Simulation summary

LiTiPb₂O₆ in R3 by LAK → electronic density of states near the Fermi level (within about 0.2 eV) 0.276 states/eV per atom